Calculated properties

DFT-PBEsol predicts that KNa8V3O3S9 [Cc] has a formation energy ΔEcp relative to the most competing phases of 6 meV per atom.
DFT (r2SCAN) predicts that Ag3Au3In [Imm2] (remark: with spin-orbit coupling) has a formation energy ΔEcp relative to the most competing phases of 42 meV per atom.
DFT (r2SCAN) gives Dy3Ga2Sn3 [P-62m] a formation energy ΔEcp relative to the most competing phases of 9 meV per atom.
r2SCAN+rVV10 predicts that VMoTe2Cl6O3F7 [Pm] has a formation energy ΔEcp relative to the most competing phases of 29 meV per atom.
r2SCAN+D4 gives BiAsO3 [P21/c] (remark: with spin-orbit coupling) a formation energy ΔEcp relative to the most competing phases of 34 meV per atom.
DFT (r2SCAN) gives AgGa2Si2AsP4 [P1] a formation energy ΔEcp relative to the most competing phases of 7 meV per atom and an atomisation energy per atom of 3.72 eV atom⁻¹.
r2SCAN+rVV10 predicts that Ba2HfTe2Se2 [Pbam] has a formation energy ΔEcp relative to the most competing phases of 59 meV per atom.
DFT (r2SCAN) predicts that Li2YScC2 [R3m] has a formation energy ΔEcp relative to the most competing phases of 72 meV per atom.
r2SCAN+rVV10 predicts that Ca3PdO4 [Cmce] has a formation energy ΔEcp relative to the most competing phases of 62 meV per atom.
r2SCAN+rVV10 predicts that BaTeF6 [P21] has a formation energy ΔEcp relative to the most competing phases of 18 meV per atom.
DFT (r2SCAN) gives PaUTi [P6/mmm] a formation energy ΔEcp relative to the most competing phases of 33 meV per atom and a DOS(EF) of 0.83 per eV per atom.
DFT (r2SCAN) predicts that Ni3Sb [I4/mmm] has a formation energy ΔEcp relative to the most competing phases of 20 meV per atom.